At the HSE06 level, MgBePbSiAs4 (space group C2, No. 5) shows a mean distance d_avg of the 4 nearest atoms from the Si site of 2.393 Å.